formula	system	functional	remark	core-level C 1s binding-energy shift (relative to C bonded to N and 3 C in gaseous SiH2(NHtBu)2) [eV]	initial-state part of the C 1s shift (relative to C bonded to N and 3 C in gaseous SiH2(NHtBu)2) [eV]	final-state (screening) part of the C 1s shift (relative to C bonded to N and 3 C in gaseous SiH2(NHtBu)2) [eV]
low-cristobalite SiO2 (101) facet terminated by single silanols at 4.9/nm²	C atom (in C4H12NO3Si; bonded to N and 3 C) of the adsorbed product of the step O-SiH2(NHtBu)* + O3 → O-SiH(NHtBu)(OOOH)* (earlier: SiH2(NHtBu)2 binds at O-H and loses NHtBu as tBuNH2), adsorbed at an areal density of 0.61/nm²	r²SCAN ΔSCF on r²SCAN+rVV10 geometries	not checked against measurements; the product may have lower forms	0.22	0.77	-0.55